Simulation summary

When CsNi4As2 (Cmmm, #65) is calculated with r²SCAN (remark: the magnetic order is undecided), the net magnetic moment μ is 0.00 μ_B/atom.